Calculated properties

BaMgS2 (R-3m) by r²SCAN+rVV10 → D$_{calc}$ 3.85 g/cm^3, decomposition energy ΔE$_d$ (compound minus competing phases) 144 meV per atom, E$_{coh}$ 4.48 eV/atom
Ni$_3$Sb$_2$S$_2$ (I2$_1$3) by r2SCAN → D$_{calc}$ 6.69 g/cm^3, decomposition energy ΔE$_d$ (compound minus competing phases) 35 meV per atom, E$_{coh}$ 3.89 eV/atom, DOS(E$_F$) 0.27 per eV per atom
K$_2$SrHfO$_4$ (P2/c) by r2SCAN → D$_{calc}$ 5.28 g/cm^3, decomposition energy ΔE$_d$ (compound minus competing phases) -16 meV per atom, E$_{coh}$ 5.46 eV/atom
Ca$_2$Mn$_3$Sb$_2$O$_{12}$ (R3) by r2SCAN → D$_{calc}$ 4.95 g/cm^3, E$_{coh}$ 4.97 eV/atom
KVMoO$_6$ (Cm) by r²SCAN+rVV10 → D$_{calc}$ 3.66 g/cm^3, decomposition energy ΔE$_d$ (compound minus competing phases) 16 meV per atom, E$_{coh}$ 5.58 eV/atom
Bi$_2$WO$_6$ (Aea2), NSP calculation by r2SCAN → D$_{calc}$ 9.23 g/cm^3, E$_{coh}$ 5.13 eV/atom [experiment: Bi2WO6 (Pca21): density = 9.5 g/cm³]
Ba$_2$CaUO$_6$ (P2$_1$/c) by PBE → D$_{calc}$ 6.44 g/cm^3, decomposition energy ΔE$_d$ (compound minus competing phases) -36 meV per atom, E$_{coh}$ 6.20 eV/atom
TiVH$_4$ (P4/mmm) by r2SCAN → D$_{calc}$ 4.15 g/cm^3, decomposition energy ΔE$_d$ (compound minus competing phases) 2 meV per atom, E$_{coh}$ 3.53 eV/atom, DOS(E$_F$) 0.26 per eV per atom
Pd4Ga (I4/m) by PBE → D$_{calc}$ 10.88 g/cm^3, decomposition energy ΔE$_d$ (compound minus competing phases) 23 meV per atom, E$_{coh}$ 3.87 eV/atom, DOS(E$_F$) 0.48 per eV per atom
cubic BaFeO3 (Pm-3m) by r²SCAN+U → D$_{calc}$ 6.44 g/cm^3, DOS(E$_F$) 0.171 per eV per atom [experiment: BaFeO3 (perovskite type): density = 6.303 g/cm³ (X-ray cell volume)]
ScCoSn (I4$_1$md), NSP calculation by r2SCAN → D$_{calc}$ 6.60 g/cm^3, E$_{coh}$ 4.22 eV/atom, DOS(E$_F$) 0.509 per eV per atom
CrVS$_3$ (R$\bar{3}$) by r²SCAN+rVV10 → D$_{calc}$ 3.93 g/cm^3, decomposition energy ΔE$_d$ (compound minus competing phases) 22 meV per atom, E$_{coh}$ 4.71 eV/atom
Zr3Ti3CoZn2 (P-62m) by PBE → D$_{calc}$ 6.26 g/cm^3, decomposition energy ΔE$_d$ (compound minus competing phases) 26 meV per atom, E$_{coh}$ 4.83 eV/atom, DOS(E$_F$) 1.42 per eV per atom
Gd$_3$AlO$_6$ (Cmc2$_1$) by PBE → D$_{calc}$ 7.10 g/cm^3, decomposition energy ΔE$_d$ (compound minus competing phases) 8 meV per atom, E$_{coh}$ 6.67 eV/atom
Ba$_2$SrSb$_2$ (P3m1) by r2SCAN → D$_{calc}$ 4.68 g/cm^3, decomposition energy ΔE$_d$ (compound minus competing phases) 28 meV per atom, E$_{coh}$ 3.45 eV/atom
Pd$_2$InGa (P6$_3$/mmc) by r2SCAN → D$_{calc}$ 9.62 g/cm^3, decomposition energy ΔE$_d$ (compound minus competing phases) 10 meV per atom, E$_{coh}$ 3.96 eV/atom, DOS(E$_F$) 0.25 per eV per atom
LaAcNi2O6 (R32) by r2SCAN → D$_{calc}$ 8.32 g/cm^3, decomposition energy ΔE$_d$ (compound minus competing phases) 7 meV per atom, E$_{coh}$ 5.86 eV/atom, DOS(E$_F$) 0.12 per eV per atom
SrLaScO$_4$ (C2/m) by r2SCAN → D$_{calc}$ 5.39 g/cm^3, decomposition energy ΔE$_d$ (compound minus competing phases) 22 meV per atom, E$_{coh}$ 6.58 eV/atom
La$_2$CoCuI (P$\bar{6}$m2) by r2SCAN → D$_{calc}$ 6.51 g/cm^3, decomposition energy ΔE$_d$ (compound minus competing phases) 45 meV per atom, E$_{coh}$ 4.15 eV/atom, DOS(E$_F$) 0.45 per eV per atom
Rh$_3$Tl$_2$Pb (P6/mmm) by r2SCAN → D$_{calc}$ 12.32 g/cm^3, E$_{coh}$ 3.95 eV/atom, DOS(E$_F$) 0.43 per eV per atom
VW2MoB6 (Amm2) by r2SCAN → D$_{calc}$ 10.56 g/cm^3, decomposition energy ΔE$_d$ (compound minus competing phases) 62 meV per atom, E$_{coh}$ 6.79 eV/atom, DOS(E$_F$) 0.38 per eV per atom
TbRuGe (Pnma) by PBE → D$_{calc}$ 9.69 g/cm^3, decomposition energy ΔE$_d$ (compound minus competing phases) -20 meV per atom, DOS(E$_F$) 0.80 per eV per atom
Ca$_5$Pb$_3$ (P6$_3$/mcm) by r2SCAN → D$_{calc}$ 5.14 g/cm^3, decomposition energy ΔE$_d$ (compound minus competing phases) 26 meV per atom, E$_{coh}$ 3.04 eV/atom, DOS(E$_F$) 0.73 per eV per atom
Ag$_2$BaTe$_2$ (Pnma) by r2SCAN → D$_{calc}$ 6.65 g/cm^3, decomposition energy ΔE$_d$ (compound minus competing phases) -25 meV per atom, E$_{coh}$ 3.39 eV/atom